Na4Au3Al (R3m) (element: Al) was studied in r²SCAN, where its mean screening shift of Al 2p3/2 equals -0.30 eV.